At the PBE0 level, ordered Ge$_{0.7}$Si$_{0.3}$ (R3m) (external pressure of 1 GPa) shows a computed minimum vertical band gap of 1.718 eV.
At the DFT-PBE level, Pb$_2$HfTiO$_6$ (Pmm2) ((001) in-plane biaxial strain of +0.8%) shows a computed minimum vertical band gap of 2.326 eV.
According to DFT-PBE, CuCo$_4$AlSe$_8$ (F-43m) has a computed minimum vertical band gap of 0.385 eV.
According to DFT-PBE, 6H-Ba$_4$Ta$_2$O$_9$ (P6$_3$/m) ((0001) in-plane biaxial strain of +1.2%) has a computed minimum vertical band gap of 4.149 eV.
At the HSE06@PBE level, a nanosheet of ordered Sn$_{0.5}$Ge$_{0.5}$S (uniaxial ΔL/L$_0$ = +0.75% along the in-plane direction orthogonal to a shortest lattice vector) shows a computed minimum vertical band gap of 2.065 eV.
At the PBE+D3(BJ) level, GeSi$_2$N$_4$ (Cc) ((010) in-plane biaxial strain of +0.5%) shows a computed minimum vertical band gap of 3.248 eV.
According to HSE06@PBE, CdSnO$_2$ (P4mm) (constrained to the MgSnO$_2$ lattice) has a computed minimum vertical band gap of 1.548 eV.
According to PBE+D3(BJ), ordered Mg$_{0.5}$Zn$_{0.5}$Se (P3m1) has a computed minimum vertical band gap of 1.770 eV.